Computed values

r²SCAN gives monoclinic KHC$_3$O$_2$ [P2$_1$/c] a B/G of 2.35, a longitudinal sound velocity of 4.23 km/s, a transverse wave speed c$_T$ of 2.20 km/s, a v$_m$ of 2.47 km/s, a Debye temperature T$_D$ of 314 K and a lower limit of lattice thermal conductivity of 0.88 W m-1 K-1.